Simulation summary

According to HSE06, SrHOCl [C2/m] has a shortest distance between strontium and a neighbouring atom of 2.474 angstrom.